DFT results

Q: What does HSE12 give for GaTa<sub>4</sub>SiN<sub>2</sub> (space group P-6m2) (lattice parameters set to V<sub>4</sub>GaSiN<sub>2</sub> values)?
A: The electronic DOS in a window of about ±0.2 eV centered on the Fermi energy is 0.337 states/eV per atom.

Task: estimate the GGA-PBEsol result for InGeSb (space group P6<sub>3</sub>mc) (lattice parameters set to InSnSb values).
Answer: electronic DOS in a window of about ±0.2 eV centered on the Fermi energy 0.406 states/eV per atom

Q: What does PBEsol+SOC give for NbTa<sub>3</sub>C<sub>2</sub>N<sub>2</sub> (space group Pmm2)?
A: The electronic DOS in a window of about ±0.2 eV centered on the Fermi energy is 0.529 states/eV per atom.

Q: What does LDA give for intermetallic CaNi<sub>2</sub>InZn<sub>2</sub> (space group P-3m1) (lattice parameters set to CaNi<sub>2</sub>AgZn<sub>2</sub> values)?
A: The electronic DOS in a window of about ±0.2 eV centered on the Fermi energy is 0.411 states/eV per atom.

Task: estimate the HSE12s result for Cd2Fe3Si (space group R-3m) (+2.4% biaxial strain in the (0001) plane).
Answer: electronic DOS in a window of about ±0.2 eV centered on the Fermi energy 0.248 states/eV per atom, spin polarisation of the electronic states near the Fermi level -3.45 %, largest local magnetic moment (spin contribution) 3.197 μB and ⟨σ<sub>∥</sub>⟩ (tension positive) 4.396 GPa

Q: What does SG4 give for intermetallic TaNb<sub>2</sub> (space group Cmcm)?
A: The electronic DOS in a window of about ±0.2 eV centered on the Fermi energy is 1.458 states/eV per atom.

Q: What does MS-PBEl give for intermetallic YZr<sub>2</sub>Cu (space group P4mm)?
A: The electronic DOS in a window of about ±0.2 eV centered on the Fermi energy is 1.028 states/eV per atom and the average Fermi velocity is 2.316 10⁵ m/s.

Q: What does M06-SX give for intermetallic TaCu<sub>2</sub>Al<sub>3</sub> (space group P4/mmm) (lattice parameters set to TaCu<sub>2</sub>Zn<sub>3</sub> values)?
A: The electronic DOS in a window of about ±0.2 eV centered on the Fermi energy is 0.202 states/eV per atom.